crystal & space group & system & theory & electronic density of states at the Fermi energy, N(E$_F$) [states/(eV atom)] \\
\hline
RhAl & Pm-3m & H atoms randomly occupying interstitial sites, defect-to-lattice-site ratio 11.8:100 & PBEsol & 0.37 \\